| crystal | case | theory | remark | result |
|---|---|---|---|---|
| SiF₃–OSi(OH)F₂ + H2O (aqueous Si–O cleavage assisted by H₃PO₄, SiO₂ cluster model) | 3 further explicit waters, etchant at 1 mol/L, an alternative to the lowest path found, associative path | LC-ωPBE-D3(BJ)/SMD//B3LYP-D4 | this method missed its lab check; rough, as a constrained structure stands in for a saddle | ΔG‡ at 25 °C (maximum rise in G from the reactants or any prior minimum) 52.6 kJ/mol |
| NH₃-assisted hydrolysis of the Si–N bond in the silicon nitride cluster model Si(OH)₃-NHSi(OH)₃ in aqueous solution | 3 further explicit waters, etchant at 1 mol/L, associative path | LC-ωPBE-D3(BJ)/SMD//B3LYP-D4 | this method missed its lab check; ωB97M-V's Si-N barriers are far below those from measured etch rates | ΔG‡ at 25 °C (maximum rise in G from the reactants or any prior minimum) 54.8 kJ/mol; log10 of the reaction rate per bond in 1/s from the Eyring equation at 25 °C with 1 M etchant 3.2 |
| cleavage of the Sn–O bond by aqueous HF₂⁻ in the Sn(OH)₃-OSn(OH)₃ cluster model of SnO₂ | 6 further explicit waters, etchant at 1 mol/L, an alternative to the lowest path found, a path on which the metal first binds the new group | ωB97M-V/C-PCM//B3LYP-D4 | this method missed its lab check; the metal has fewer neighbors than in many solids, so may react far more easily than its film; the metal may hold too few waters; ωB97M-V's barriers on metals are below measured ones; forms with a further bridge, which can be much lower, were left out | ΔG‡ at 25 °C (maximum rise in G from the reactants or any prior minimum) 64.6 kJ/mol |
| aqueous reaction Si(NHSiH₃)(OH)₂-NHSiH₃ + H₂PO₄⁻ (Si–N scission, SiN_x cluster model) | 3 further explicit waters, etchant at 1 mol/L, an alternative to the lowest path found, associative path | r2SCAN-D4/SMD//B3LYP-D4 | this method missed its lab check; ωB97M-V's Si-N barriers are far below those from measured etch rates | ΔG‡ at 25 °C (maximum rise in G from the reactants or any prior minimum) 51.4 kJ/mol |
| wet-etch step in which HBr in water breaks the In-P bond of the InP cluster model In(OH)₂(H₂O)-PH₂ | 3 further explicit waters, etchant at 1 mol/L, its parts already together, a path on which the metal first binds the new group | ωB97M-V/C-PCM//B3LYP-D4 | this method missed its lab check; the metal has fewer neighbors than in many solids, so may react far more easily than its film; the metal may hold too few waters; ωB97M-V's barriers on metals are below measured ones | ΔG‡ at 25 °C (maximum rise in G from the reactants or any prior minimum) 103.0 kJ/mol; base-10 logarithm of the per-bond Eyring rate in s⁻¹ at 25 °C and a pre-associated etchant concentration of 1 mol L⁻¹ -5.2 |
| oxidation by aqueous ClO⁻ of the Si-Si bond at a (100)-like SiHF-Si edge site of the H-terminated Si10 cage model of silicon | 3 further explicit waters, etchant at 1 mol/L, an alternative to the lowest path found, one-step oxidation | PBE0-D3(BJ)/SMD//B3LYP-D4 | this method missed its lab check; only the oxidant's O transfer was searched, and its Cl transfer may be much faster | ΔG‡ at 25 °C (maximum rise in G from the reactants or any prior minimum) 49.3 kJ/mol |
| wet-etch step in which H₃PO₄ in water breaks the Sn-O bond of the SnO₂ cluster model Sn(OH)₃-OSn(OH)₃ | no further explicit waters, etchant at 1 mol/L, an alternative to the lowest path found, a path on which the metal first binds the new group | LC-ωPBE-D3(BJ)/SMD//B3LYP-D4 | this method missed its lab check; the metal has fewer neighbors than in many solids, so may react far more easily than its film; the metal may hold too few waters; ωB97M-V's barriers on metals are below measured ones; forms with a further bridge, which can be much lower, were left out | ΔG‡ at 25 °C (maximum rise in G from the reactants or any prior minimum) 47.8 kJ/mol |
| H₃PO₄-aided breaking of the Si-Si bond by H2O under aqueous conditions in silicon modeled as the cluster Si(SiH₃)₃-SiH₃ | 3 further explicit waters, etchant at 1 mol/L, associative path | ωB97M-V/SMD//B3LYP-D4 | this method missed its lab check | ΔG‡ at 25 °C (maximum rise in G from the reactants or any prior minimum) 173.4 kJ/mol; log10 of the reaction rate per bond in 1/s from the Eyring equation at 25 °C with 1 M etchant -17.6; log10 of the dilute-limit bimolecular TST rate constant per bond in M⁻¹ s⁻¹ at 25 °C -17.6 |
| wet-etch step in which water, helped by H₃PO₄, breaks the Si-Si bond of SiF₂-Si on an edge of a ten-atom silicon cluster terminated by H (cluster model of the (100) Si face) | 3 further explicit waters, etchant at 1 mol/L, associative path | PBE0-D3(BJ)/SMD//B3LYP-D4 | this method missed its lab check | ΔG‡ at 25 °C (maximum rise in G from the reactants or any prior minimum) 80.5 kJ/mol; log10 of the reaction rate per bond in 1/s from the Eyring equation at 25 °C with 1 M etchant -1.3 |
| Si–Si oxidation by HO₂⁻(aq) in silicon modeled as the SiH(SiH₃)F-SiH₃ cluster | 3 further explicit waters, etchant at 1 mol/L, multistep oxidation | LC-ωPBE-D3(BJ)/SMD//B3LYP-D4 | this method missed its lab check; another of the molecules may react from a side branch more easily | ΔG‡ at 25 °C (maximum rise in G from the reactants or any prior minimum) 49.1 kJ/mol |
| attack of water that breaks the Si–Si bond of the SiGe cluster model Si(OH)₃-Si(GeH₃)₃ in the aqueous phase | 3 further explicit waters, in pure water, direct path with no adduct | r2SCAN-D4/SMD//B3LYP-D4 | this method missed its lab check | ΔG‡ at 25 °C (maximum rise in G from the reactants or any prior minimum) 73.9 kJ/mol; lg(k/s⁻¹) per bond from Eyring theory in pure H2O at 25 °C -0.1 |
| H₂O₂-mediated cleavage of the Si-N bond of the silicon nitride cluster model Si(NHSiH₃)₂(OH)-NHSiH₃ in water, the O-O bond of H₂O₂ staying intact | 3 further explicit waters, etchant at 1 mol/L, associative path | r2SCAN-D4/SMD//B3LYP-D4 | this method missed its lab check; ωB97M-V's Si-N barriers are far below those from measured etch rates | ΔG‡ at 25 °C (maximum rise in G from the reactants or any prior minimum) 83.0 kJ/mol; log10 of the reaction rate per bond in 1/s from the Eyring equation at 25 °C with 1 M etchant -1.7 |
| aqueous etching of the Si–O linkage of the cluster Si(OH)₃-OC₂H₅, a model of deposited SiO₂, by H₃PO₄ | 3 further explicit waters, etchant at 1 mol/L, associative path | PBE0-D3(BJ)/SMD//B3LYP-D4 | this method missed its lab check | ΔG‡ at 25 °C (maximum rise in G from the reactants or any prior minimum) 56.4 kJ/mol; log10 of the reaction rate per bond in 1/s from the Eyring equation at 25 °C with 1 M etchant 2.9 |
| aqueous oxidation of the Si-As bond of SiH2(OH)-AsH2 (a cluster model of arsenic-doped silicon) by peracetic acid | 3 further explicit waters, etchant at 1 mol/L, an alternative to the lowest path found, multistep oxidation | ωB97M-V/SMD//B3LYP-D4 | this method missed its lab check | ΔG‡ at 25 °C (maximum rise in G from the reactants or any prior minimum) 96.1 kJ/mol |
| Si(NH₂)(OH)₂-N(SiH₃)₂ + NH₄⁺/HF₂⁻ reaction in water (Si–N cleavage, silicon nitride cluster model) | 3 further explicit waters, etchant at 1 mol/L, its parts already together, associative path | LC-ωPBE-D3(BJ)/SMD//B3LYP-D4 | this method missed its lab check; probably overstates the barrier, as another protonated group would leave first; ωB97M-V's Si-N barriers are far below those from measured etch rates | ΔG‡ at 25 °C (maximum rise in G from the reactants or any prior minimum) 39.4 kJ/mol; base-10 logarithm of the per-bond Eyring rate in s⁻¹ at 25 °C and a pre-associated etchant concentration of 1 mol L⁻¹ 5.9 |
| GeH(SiH₃)₂-SiH₃ + NH₄⁺/F⁻ (aqueous Ge–Si cleavage, SiGe cluster model) | 3 further explicit waters, etchant at 1 mol/L, its parts already together, direct path with no adduct | LC-ωPBE-D3(BJ)/SMD//B3LYP-D4 | this method missed its lab check; ωB97M-V's barriers for Ge and SiGe are far above those from measured etch rates | ΔG‡ at 25 °C (maximum rise in G from the reactants or any prior minimum) 191.8 kJ/mol; base-10 logarithm of the per-bond Eyring rate in s⁻¹ at 25 °C and a pre-associated etchant concentration of 1 mol L⁻¹ -20.8 |
| aqueous-phase reaction of H₃PO₄, aided by H₃O⁺, with the silicon nitride model compound Si(OH)₃-NHSi(OH)₃ to break the Si–N bond | 3 further explicit waters, etchant at 1 mol/L, its parts already together, associative path | LC-ωPBE-D3(BJ)/SMD//B3LYP-D4 | this method missed its lab check; ωB97M-V's Si-N barriers are far below those from measured etch rates | ΔG‡ at 25 °C (maximum rise in G from the reactants or any prior minimum) 50.7 kJ/mol; base-10 logarithm of the per-bond Eyring rate in s⁻¹ at 25 °C and a pre-associated etchant concentration of 1 mol L⁻¹ 3.9 |
| H₃PO₄-driven aqueous cleavage of the Si-N bond in the Si-rich SiN_x model cluster Si(SiH₃)₃-NHSiH₃ | 3 further explicit waters, etchant at 1 mol/L, direct path with no adduct | PBE0-D3(BJ)/SMD//B3LYP-D4 | this method missed its lab check; rough, as its top isn't a saddle; ωB97M-V's Si-N barriers are far below those from measured etch rates | ΔG‡ at 25 °C (maximum rise in G from the reactants or any prior minimum) 62.0 kJ/mol; log10 of the reaction rate per bond in 1/s from the Eyring equation at 25 °C with 1 M etchant 1.9 |
| Si-O bond rupture in the Si(CH₂SiH₃)(OH)₂-OSiH₃ model cluster by HF₂⁻(aq), representing a low-k film or a silane monolayer | 3 further explicit waters, etchant at 1 mol/L, associative path | PBE0-D3(BJ)/SMD//B3LYP-D4 | this method missed its lab check | ΔG‡ at 25 °C (maximum rise in G from the reactants or any prior minimum) 62.3 kJ/mol; log10 of the reaction rate per bond in 1/s from the Eyring equation at 25 °C with 1 M etchant 1.9 |
| the aqueous cleavage of the Ge-O bond of Ge(OH)3-OGe(OH)3 (a cluster model of GeO2) by acid hydrolysis with H3O⁺ | 1 further explicit water, etchant at 1 mol/L, associative path | LC-ωPBE-D3(BJ)/SMD//B3LYP-D4 | this method missed its lab check; with so few waters the barrier may be far off | ΔG‡ at 25 °C (maximum rise in G from the reactants or any prior minimum) 55.0 kJ/mol; log10 of the reaction rate per bond in 1/s from the Eyring equation at 25 °C with 1 M etchant 3.2 |
| cleavage of the Si–Ge bond by aqueous OH⁻ in the Si(GeH₃)(OH)₂-GeH₃ cluster model of SiGe | 6 further explicit waters, etchant at 1 mol/L, associative path | ωB97M-V/SMD//B3LYP-D4 | this method missed its lab check; ωB97M-V's barriers for Ge and SiGe are far above those from measured etch rates | ΔG‡ at 25 °C (maximum rise in G from the reactants or any prior minimum) 57.6 kJ/mol; log10 of the reaction rate per bond in 1/s from the Eyring equation at 25 °C with 1 M etchant 2.7; log10 of the dilute-limit bimolecular TST rate constant per bond in M⁻¹ s⁻¹ at 25 °C 7.0 |
| B-O bond cleavage in B(OH)₂-OSi(OH)₃ (a borosilicate glass cluster model) by F⁻ in aqueous solution | no further explicit waters, etchant at 1 mol/L, associative path | ωB97M-V/SMD//B3LYP-D4 | this method missed its lab check; with so few waters the barrier may be far off | ΔG‡ at 25 °C (maximum rise in G from the reactants or any prior minimum) 82.4 kJ/mol; log10 of the reaction rate per bond in 1/s from the Eyring equation at 25 °C with 1 M etchant -1.6 |
| Ge–Ge bond cleavage in GeH₂(OH)-GeH₃ (Ge cluster model) by H2O, assisted by NH₃, in aqueous solution | 3 further explicit waters, etchant at 1 mol/L, associative path | ωB97M-V/C-PCM//B3LYP-D4 | this method missed its lab check; ωB97M-V's barriers for Ge and SiGe are far above those from measured etch rates | ΔG‡ at 25 °C (maximum rise in G from the reactants or any prior minimum) 114.6 kJ/mol; log10 of the reaction rate per bond in 1/s from the Eyring equation at 25 °C with 1 M etchant -7.3 |
| aqueous PAA + HF oxidation of the Si–Ge bond of SiH(GeH₃)(OH)–GeH₃, a SiGe cluster model | 3 further explicit waters, etchant at 1 mol/L, its parts already together, multistep oxidation | ωB97M-V/C-PCM//B3LYP-D4 | this method missed its lab check; ωB97M-V's barriers for Ge and SiGe are far above those from measured etch rates | ΔG‡ at 25 °C (maximum rise in G from the reactants or any prior minimum) 82.4 kJ/mol; base-10 logarithm of the per-bond Eyring rate in s⁻¹ at 25 °C and a pre-associated etchant concentration of 1 mol L⁻¹ -1.6 |